Calculated properties

When P21/c ZrO2 co-doped with 6.25% Y on the cation sublattice and 3.12% Cl on the anion sublattice (no applied stress, one SQS realization with cell contents Zr30Y2O62Cl2) is calculated with HSE06 (remark: not checked against measurements), the smallest of the three pseudocubic lattice parameters is 5.182 angstrom, the second-longest pseudocubic lattice parameter is 5.275 angstrom and the longest pseudocubic lattice parameter is 5.305 angstrom.
When interstitial B (B_i) in zirconium (space group P63/mmc, #194) (energetically preferred site, B with 6 neighboring Zr) is calculated with r²SCAN, the smallest ħω of the three localized B modes in a rigid host lattice is 65 meV, the second-lowest of the three local vibrational mode energies of B (host atoms fixed) is 65 meV and the highest B vibrational frequency ħω in the rigid-lattice approximation is 66 meV.
When Mg on Ga's site next to a vacancy of P in zinc-blende GaP (space group F-43m) (charge -1, spin 1/2, about Cs symmetry, nucleus: P with 4 Ga at 2.35 to 2.38 Å, 2.38 Å from the atom with the most spin, mean of 2 alike) is calculated with PBEsol on HSE06 geometries, the integrated spin magnetization in the atom's Voronoi volume is 0.064 electrons.
When a Ge-for-La substitution (GeLa) in A-lanthanum oxide (M_tot = 1 μ_B at q = 0, M_tot = 0 μ_B at q = -1, metastable state at q = -1) is calculated with HISS (remark: one charge is never the lowest (negative U); the host also self-traps holes; such values missed their lab check), the Eem^vert (h⁺ capture, initial q = -1) is 1.61 eV and the E_abs for hole photoemission to the valence band from q = 0 (vertical) is 5.42 eV.